Calculated properties

Compound; Space group; Case; Method; Result
Ge3Si; P3m1, no. 156; -; rVV10; computed E_LUMO − E_HOMO 0.128 eV
beta-strontium orthosilicate; P21/c, no. 14; Ag substitutional on Sr (8-fold site), 1 in 8; revM06; "computed E_LUMO − E_HOMO 3.764 eV; total spin moment per cell 1 μ_B; largest on-site spin moment 0.512 μ_B"
CuMn2As2O8; P-1, no. 2; neutral O vacancy (site 4 of 4), 26-atom cell; PBE0-1/3; "computed E_LUMO − E_HOMO 4.633 eV; total spin moment per cell 22 μ_B; largest on-site spin moment 4.423 μ_B"
K2HTiF7; P21/m, no. 11; O substitutional on F (site 2 of 5), 1 in 28; r2SCAN; computed E_LUMO − E_HOMO 2.137 eV
Sn2Ge2Si3; P1, no. 1; neutral Si vacancy (site 6 of 6), 28-atom cell; PBEsol; computed E_LUMO − E_HOMO 0.000 eV
tiemannite (mercury selenide); -; Sn substitutional on Se, 12.5% Sn; LC-ωPBE; computed E_LUMO − E_HOMO 0.000 eV
Sn5Ge5Si6; P1; -; HSE06; computed E_LUMO − E_HOMO 0.146 eV
tetragonal barium peroxide; -; Sc substitutional on Ba, 12.5% Sc; rVV10; computed E_LUMO − E_HOMO 0.686 eV